{"compound": "the reaction SiH2I2* → SiHI2* + H* on Si-terminated PtSi(011) (axes b < a < c) precovered with 17.7 Pt per nm²", "system": "1.58 nm² cell", "method": "rev-vdW-DF2", "remark": "the saddle is mainly another motion than the bond's breaking", "Si-H distance in the transition state (breaking bond) [Å]": 1.57, "magnitude of the transition state's imaginary frequency (rigid slab) [cm-1]": 68, "net Bader charge on the adsorbate in the transition state [e]": 0.39, "zero-point correction to the forward barrier [eV]": -0.01}